DFT results

Within hybrid DFT (HSE06), AgTaO3 in R-3c is found to have a magnetic moment of 0.00 μB/atom.

hexagonal LiRbTeS3O12 in P63 was studied in DFT (r2SCAN), where its magnetic moment equals 0.00 μB/atom.

Within DFT (r2SCAN), trigonal ordered NaNbTe0.5S1.5 in P3m1 is found to have a magnetic moment of 0.00 μB/atom.

Within r2SCAN+rVV10, Cu2ZnGeO4 in Pmn21 is found to have a magnetic moment of 0.00 μB/atom.